First-principles data

Q: What does PBEsol + SOC + Landauer transport give for the fcc Ir(111)/Ir(111) interface with 3.5 × 10¹⁴ H atoms/cm² between the two sides (stacking from bottom to top, close-packed rows parallel, leads aligned) (remark: the same calculation in r2SCAN missed its lab check on sharp joins of pure metals; an idealized interface)?
A: The resistance-area product is 0.173 fΩ m², the mean electron reflection probability is 23.9 % and the Landauer conductance divided by cross-sectional area is 1.378 ×10¹⁵ S/m².

Task: estimate the RPBE on rescaled r2SCAN geometries result for a pair of substitutional Ni and F atoms on the Cu sublattice of Cu (space group Fm-3m) (separated by 2.07 Å, their lattice sites by 2.53 Å, 4 host atoms adjacent to both, 108-site supercell) (remark: the same calculation in r2SCAN missed its lab check on indium's pairs in Cu and Ag).
Answer: binding energy (positive for attraction) -0.120 eV